DFT results

According to r2SCAN+rVV10, InCrO3 [Pnma] has an enthalpy of formation of -2.18 eV per atom. According to HSE06+D3, MgCd3S4 [Pmn21] has an enthalpy of formation of -0.96 eV per atom. At the r2SCAN level, the yttrium indium sulfide Y3In5S12 [P21/m, no. 11] shows an enthalpy of formation of -1.37 eV per atom. According to r2SCAN, Pd3CuZn4 intermetallic [P4/mmm, no. 123] has an enthalpy of formation of -0.46 eV per atom. According to r2SCAN, Hg2ZnTe3 [Cc] has an enthalpy of formation of -0.32 eV per atom. At the r2SCAN level, the manganese iron germanide Mn2Fe3Ge [P63/mmc, no. 194] shows an enthalpy of formation of -0.02 eV per atom. At the r2SCAN+rVV10 level, the yttrium cobalt telluride Y4CoTe [P21/m, no. 11] shows an enthalpy of formation of -0.54 eV per atom. According to HSE06+D3, the scandium indium sulfide ScInS3 [Cmc21, no. 36] has an enthalpy of formation of -1.42 eV per atom.